Crystal; Space group; Case; Method; Remark; Result
titanium disilicide (TiSi2); Fddd; Re substituting for Ti; PBEsol on r²SCAN geometries; not checked against measurements; dissolution energy of Re with elemental bulk Re and Ti as reference states 0.46 eV
TiC; Fm-3m; Fe on Ti's site; r²SCAN; not checked against measurements; dissolution energy of Fe with elemental bulk Fe and Ti as reference states 3.88 eV
ordinary-density a-SiO2 constructed with a bond-switching algorithm; -; one Xe atom, most stable site in a single supercell, center 2.8 Å from the nearest unperturbed host atom, shortest guest–host distance d(Xe–O) = 3.04 Å; rev-vdW-DF2 on r²SCAN+rVV10 geometries; "not checked against measurements; the glass is a bond-switching model"; dissolution energy (referenced to the free gas, negative if favorable) 0.13 eV
AlOs; Pm-3m; vanadium substituting for Os; PBEsol on r²SCAN geometries; not checked against measurements; dissolution energy of V with elemental bulk V and Os as reference states 0.42 eV
cobalt disilicide (CoSi2); Fm-3m; one P atom captured by the Co monovacancy, P neighboring 8 Si, incl. Co vacancy formation, μ_P from P2(g), μ_Co from pure Co; PBEsol on rescaled r²SCAN geometries; not checked against measurements; "heat of solution without zero-point correction 0.44 eV; impurity solution energy after r2SCAN zero-point correction 0.46 eV"
titanium nitride (TiN); Fm-3m; interstitial Ga; r²SCAN; not checked against measurements; Ga defect formation energy (reference: elemental bulk Ga) 10.55 eV
NiSi2; Fm-3m; Os on Ni's site; PBEsol on r²SCAN geometries; not checked against measurements; dissolution energy of Os with elemental bulk Os and Ni as reference states 0.02 eV
Rh atom dissolved interstitially in amorphous Zr2Al2O7; -; q = +1, midgap Fermi level, mean over the most stable site in each supercell; PBEsol on r²SCAN geometries; "not checked against measurements; a learned potential made the glass"; "solution energy with respect to elemental bulk Rh 1.96 eV; insertion energy relative to an isolated Rh atom -4.71 eV"
titanium (Ti); P6_3/mmc; interstitial Li; r²SCAN; not checked against measurements; Li defect formation energy (reference: elemental bulk Li) 2.77 eV
Mg atom dissolved interstitially in amorphous SnO2; -; q = +2, midgap Fermi level, mean over the most stable site in each supercell; HSE06 on r²SCAN geometries; "not checked against measurements; a learned potential made the glass"; insertion energy relative to an isolated Mg atom -8.48 eV
trinickel silicide (Ni3Si); Pm-3m; Re substituting for Ni; r²SCAN; not checked against measurements; dissolution energy of Re with elemental bulk Re and Ni as reference states 1.62 eV
PtAl2; Fm-3m; Ag on Al's site, rich limits set by the pure elements or spontaneous vacancies, ignoring other compounds; RPBE on r²SCAN geometries; not checked against measurements; "defect formation energy of dissolved Ag, Pt-rich chemical potentials, bulk Ag reference 0.20 eV; defect formation energy of dissolved Ag, Al-rich chemical potentials, bulk Ag reference 1.52 eV"
titanium silicon carbide (Ti3SiC2); P6_3/mmc; Ge substituting for C; optB86b-vdW on r²SCAN geometries; not checked against measurements; solution energy of Ge relative to bulk Ge and diamond 3.79 eV
ditantalum nitride (Ta2N); P-31m; interstitial Pt; optB86b-vdW on r²SCAN geometries; not checked against measurements; Pt defect formation energy (reference: elemental bulk Pt) 5.48 eV
V atom dissolved interstitially in amorphous ZrB2; -; initially placed in the largest voids and relaxed, averaged over sites; PBEsol on r²SCAN geometries; "not checked against measurements; a learned potential made the glass"; solution energy with respect to elemental bulk V 0.10 eV
palladium silicide (Pd2Si); P-62m; Mg substituting for Pd, lowest-energy inequivalent site; RPBE on r²SCAN geometries; not checked against measurements; dissolution energy of Mg with elemental bulk Mg and Pd as reference states 0.01 eV